crystal  space group  case  method  remark  result
cubic BAs  F-43m  interstitial Pt, in the growth that favours it most, with chemical potentials relative to the elements of -1.77 eV for Pt  r²SCAN with HSE06 band edges  a lower state may be missing; not checked against measurements  formation energy with Fermi level at valence band top (charge +2) 6.89 eV; formation energy with Fermi level at valence band top (charge +1) 6.90 eV; formation energy with Fermi level at valence band top (charge 0) 7.25 eV; formation energy with Fermi level in mid gap 7.25 eV
alpha-TeO2  P41212  Rh on Te's site, in the growth that favours it most, with chemical potentials relative to the elements of -0.32 eV for Rh and -0.61 eV for Te  r²SCAN with HSE06 band edges  not checked against measurements  formation energy with Fermi level at valence band top (charge -2) 6.54 eV; formation energy with Fermi level at valence band top (charge -3) 9.41 eV; formation energy with Fermi level at valence band top (charge -4) 13.39 eV; formation energy with Fermi level in mid gap 1.93 eV
hexagonal La2O3  P-3m1  Ir on the La site, at the chemical-potential limit giving the lowest formation energy, Δμ(Ir) = 0 eV, Δμ(La) = -6.75 eV (elemental references)  r²SCAN with HSE06 band edges  not checked against measurements  formation energy with Fermi level at valence band top (charge +4) -3.93 eV; formation energy with Fermi level at valence band top (charge +3) -3.45 eV; formation energy with Fermi level at valence band top (charge +2) -1.83 eV; formation energy with Fermi level at valence band top (charge +1) 0.01 eV; formation energy with Fermi level at valence band top (charge 0) 1.98 eV; formation energy with Fermi level at valence band top (charge -1) 4.67 eV
ordered ZnSe0.25S0.75  P-43m  Mg interstitial, alloy with ordered site occupancies, growth conditions best suited to forming the defect, μ_Mg − μ_Mg(elemental) = -1.39 eV  r²SCAN with HSE06 band edges  a lower state may be missing; not checked against measurements  formation energy with Fermi level at valence band top (charge +2) -1.02 eV; formation energy with Fermi level at valence band top (charge +1) 1.42 eV; formation energy with Fermi level at valence band top (charge -1) 7.78 eV; formation energy with Fermi level at valence band top (charge -2) 10.83 eV; formation energy with Fermi level in mid gap 2.01 eV
ordered Mg0.125Zn0.875Se  F-43m  Ta on the Mg site, atomically ordered alloy, growth limit most favourable to defect formation, tantalum and magnesium chemical potentials of -0.07 and -1.49 eV, respectively, measured from the elements  r²SCAN with HSE06 band edges  not checked against measurements  formation energy with Fermi level at valence band top (charge +2) -0.42 eV; formation energy with Fermi level at valence band top (charge +1) 0.58 eV; formation energy with Fermi level in mid gap 1.83 eV
CuAu-I Ga0.5Al0.5As  -  Pd on the Al site, atomically ordered alloy, growth limit most favourable to defect formation, palladium and aluminum chemical potentials of -0.75 and -1.11 eV, respectively, measured from the elements  r²SCAN with HSE06 band edges  not checked against measurements  formation energy with Fermi level at valence band top (charge +1) 1.91 eV; formation energy with Fermi level at valence band top (charge 0) 2.16 eV; formation energy with Fermi level at valence band top (charge -1) 3.04 eV; formation energy with Fermi level at valence band top (charge -2) 4.50 eV; formation energy with Fermi level at valence band top (charge -3) 6.39 eV; formation energy with Fermi level in mid gap 2.12 eV
3R-MoS2  -  Be on the Mo site, chemical potentials referenced to the elemental phases  HSE06  a hybrid suits this metal reservoir poorly; not checked against measurements  formation energy with Fermi level at valence band top (charge 0) 5.11 eV
zircon-type HfSiO4  -  N interstitial, growth conditions chosen to minimise the dopant's formation energy, N chemical potential -1.03 eV referenced to the element  r²SCAN with HSE06 band edges  a lower state may be missing; an unsure finite-size correction; not checked against measurements  formation energy with Fermi level at valence band top (charge +5) -0.06 eV; formation energy with Fermi level at valence band top (charge +4) -0.02 eV
trigonal LiNbO3  -  Pd on the Nb site, at the chemical-potential limit giving the lowest formation energy, Δμ(Pd) = -0.08 eV, Δμ(Nb) = -7.72 eV (elemental references)  r²SCAN with HSE06 band edges + a polaron self-interaction correction  not checked against measurements  formation energy with Fermi level at valence band top (charge 0) 2.98 eV
ordered AlSb0.125As0.875  F-43m  Zn interstitial, alloy with ordered site occupancies, growth conditions best suited to forming the defect, μ_Zn − μ_Zn(elemental) = 0 eV  r²SCAN with HSE06 band edges  a lower state may be missing; not checked against measurements  formation energy with Fermi level at valence band top (charge +2) 0.28 eV; formation energy with Fermi level at valence band top (charge 0) 2.31 eV
ordered Mg0.5Zn0.5O  Pmc2_1  Pd interstitial, alloy with ordered site occupancies, growth conditions best suited to forming the defect, μ_Pd − μ_Pd(elemental) = 0 eV  r²SCAN with HSE06 band edges  a lower state may be missing; the defect may not keep this charge in a larger cell; an unsure finite-size correction; not checked against measurements  formation energy with Fermi level at valence band top (charge +4) 0.16 eV
YAG (Y3Al5O12)  Ia-3d  Ir on Al's site, on the 16a site with 6 O neighbours at a mean 1.92 Å, with the pure elements as reservoirs  HSE06  a hybrid suits this metal reservoir poorly; not checked against measurements  formation energy with Fermi level at valence band top (charge -1) 12.61 eV; formation energy with Fermi level at valence band top (charge -2) 18.45 eV; formation energy with Fermi level at valence band top (charge -4) 30.18 eV
InAlP2  P-4m2  Cu on In's site, in the growth that favours it most, with chemical potentials relative to the elements of -0.08 eV for Cu and -0.54 eV for In  r²SCAN with HSE06 band edges  not checked against measurements  formation energy with Fermi level at valence band top (charge +2) 2.39 eV; formation energy with Fermi level at valence band top (charge 0) 1.83 eV; formation energy with Fermi level at valence band top (charge -2) 3.53 eV
stibnite (Sb2S3)  -  Ag interstitial, growth conditions chosen to minimise the dopant's formation energy, Ag chemical potential 0 eV referenced to the element  r²SCAN+rVV10 with HSE06 band edges  a lower state may be missing; not checked against measurements  formation energy with Fermi level at valence band top (charge +3) -0.97 eV; formation energy with Fermi level at valence band top (charge +2) -0.14 eV; formation energy with Fermi level at valence band top (charge +1) -0.34 eV; formation energy with Fermi level at valence band top (charge 0) 1.20 eV; formation energy with Fermi level at valence band top (charge -1) 2.31 eV; formation energy with Fermi level in mid gap 0.57 eV
ordered Ga0.125Al0.875N  Cm  Pt interstitial, alloy with ordered site occupancies, growth conditions best suited to forming the defect, μ_Pt − μ_Pt(elemental) = -1.36 eV  r²SCAN with HSE06 band edges  a lower state may be missing; an unsure finite-size correction; not checked against measurements  formation energy with Fermi level at valence band top (charge +4) 4.37 eV; formation energy with Fermi level at valence band top (charge +3) 4.99 eV; formation energy with Fermi level at valence band top (charge +2) 5.96 eV
tetragonal BaTiO3  P4mm  C on the O site, 2c site, 2 Ti neighbors, mean distance 1.99 Å, chemical potentials giving the lowest formation energy: Δμ(C) = 0 eV, Δμ(O) = -4.55 eV (elemental references)  r²SCAN with HSE06 band edges  the perfect host is probably unstable at 0 K; an unsure finite-size correction; not checked against measurements  formation energy with Fermi level at valence band top (charge +6) -11.06 eV; formation energy with Fermi level in mid gap -1.14 eV
ZnInGaO4  R3m  Pt interstitial, growth conditions chosen to minimise the dopant's formation energy, Pt chemical potential 0 eV referenced to the element  r²SCAN with HSE06 band edges  a lower state may be missing; not checked against measurements  formation energy with Fermi level at valence band top (charge +1) 2.30 eV; formation energy with Fermi level at valence band top (charge 0) 4.21 eV
Al4Sb3As  P-43m  interstitial O, an ordered alloy, in the growth that favours it most, with chemical potentials relative to the elements of -5.29 eV for O  r²SCAN+rVV10 with HSE06 band edges  a lower state may be missing; not checked against measurements  formation energy with Fermi level at valence band top (charge +1) 3.10 eV; formation energy with Fermi level at valence band top (charge 0) 3.28 eV; formation energy with Fermi level at valence band top (charge -2) 4.45 eV; formation energy with Fermi level in mid gap 3.03 eV
Al7BN8  Cm  Ru on the Al site, chemically ordered alloy, 4b position with a first shell of 4 N at a mean radius of 1.90 Å, growth most favourable to this defect, μ − μ_element = 0 eV for Ru and -2.23 eV for Al  r²SCAN with HSE06 band edges  the host itself is unstable; the chemical potentials are unsure; an unsure finite-size correction; not checked against measurements  formation energy with Fermi level at valence band top (charge +4) -0.63 eV; formation energy with Fermi level at valence band top (charge +3) -0.95 eV; formation energy with Fermi level at valence band top (charge -3) 15.69 eV; formation energy with Fermi level at valence band top (charge -4) 20.84 eV; formation energy with Fermi level at valence band top (charge -5) 26.49 eV
B20 RuSi  -  Ag interstitial, growth conditions chosen to minimise the dopant's formation energy, Ag chemical potential 0 eV referenced to the element  r²SCAN with HSE06 band edges  an unsure finite-size correction; a lower state may be missing; the guest may have taken a host atom's site; not checked against measurements  formation energy with Fermi level at valence band top (charge +1) 6.35 eV; formation energy with Fermi level in mid gap 6.72 eV
ferroelectric SrBi2Ta2O9  -  Pt on the Ta site, at the chemical-potential limit giving the lowest formation energy, Δμ(Pt) = -0.04 eV, Δμ(Ta) = -8.86 eV (elemental references)  r²SCAN with HSE06 band edges  not checked against measurements  formation energy with Fermi level at valence band top (charge +4) -1.58 eV; formation energy with Fermi level at valence band top (charge +2) 0.32 eV; formation energy with Fermi level at valence band top (charge +1) 0.32 eV; formation energy with Fermi level at valence band top (charge 0) 1.36 eV; formation energy with Fermi level at valence band top (charge -1) 2.57 eV; formation energy with Fermi level in mid gap 0.69 eV
ordered Sc0.125Al0.875N  Cm  Li on the Sc site, atomically ordered alloy, growth limit most favourable to defect formation, lithium and scandium chemical potentials of -0.56 and -3.33 eV, respectively, measured from the elements  r²SCAN with HSE06 band edges  the host itself is unstable; the chemical potentials are unsure; not checked against measurements  formation energy with Fermi level at valence band top (charge +3) 2.19 eV; formation energy with Fermi level at valence band top (charge +2) 2.55 eV; formation energy with Fermi level at valence band top (charge +1) 3.42 eV; formation energy with Fermi level at valence band top (charge 0) 3.14 eV; formation energy with Fermi level at valence band top (charge -2) 6.82 eV; formation energy with Fermi level in mid gap 1.47 eV
zinc-blende ZnS  F-43m  Re on the Zn site, μ_Re = 0 eV and μ_Zn = 0 eV, referenced to the elements  r²SCAN with HSE06 band edges  the defect may not keep this charge in a larger cell; not checked against measurements  formation energy with Fermi level at valence band top (charge -2) 11.60 eV
ordered In0.125Al0.875N  Cm  Si interstitial, ordered alloy, Δμ_Si = -2.71 eV relative to the elemental phase  r²SCAN with HSE06 band edges  a lower state may be missing; not checked against measurements  formation energy with Fermi level at valence band top (charge +1) 7.57 eV; formation energy with Fermi level at valence band top (charge 0) 10.60 eV